DFT results

Y3AgAl3Ge2 (P31m), neutral Y vacancy, 27-atom cell
functional: DFT-r2SCAN
density of states within about 0.4 eV of the Fermi energy: 0.396 states/eV per atom

InSbSn (R3m)
functional: DFT-HSE06
density of states within about 0.4 eV of the Fermi energy: 0.363 states/eV per atom

Al5S8 (F-43m), C incorporated on the S sublattice (C_S) (3-fold site), 1/32 substitution
functional: DFT (LDA)
density of states within about 0.4 eV of the Fermi energy: 0.002 states/eV per atom

GeSiTe2Y4 (P2/m)
functional: TASK
density of states within about 0.4 eV of the Fermi energy: 0.076 states/eV per atom